* dissociation of one N(CH3)2 ligand from adsorbed Mo((CH3)3CN)2(N(CH3)2)2, giving Mo((CH3)3CN)2(N(CH3)2)* and N(CH3)2*, on Mo(110) at a CO precoverage of 4.6 nm⁻², periodic surface cell of 1.75 square nanometres: optB88-vdW//rev-vdW-DF2 (remark: the same calculation in rev-vdW-DF2 missed its lab check on clean surfaces' barriers) ETS − EIS, with the adsorbed reactant as initial state 0.65 eV, ΔΔE_TS (covered − clean, each vs. gas phase) -0.34 eV